DFT (PBEsol) run on N diffusion along the Σ3 (112)[1-10] symmetric tilt grain boundary in fcc Cu (remark: the same calculation in r2SCAN missed its lab check) finished: E_segr vs the solute in its ground-state site in bulk Cu (<0 = bound) = -0.37 eV